DFT results

In2 N1 Sb1 [R3m]; PET-OMAD-S (machine-learned potential); atomic volume: 23.7 Å³/atom
Ir4Bi4Se3S [R3]; DFT-HSE06; computed Eg: 1.22 eV
Sc4La3BiO12 [P1], +1% biaxial strain in the (001) plane; DFT-HSE06; computed Eg: 4.70 eV
Li1 N1 O1 Sn1 [R3m]; SevenNet-l3i5 (machine-learned potential); frequency of the lowest Γ-point optical mode (negative values denote imaginary frequencies): 120.1 cm^-1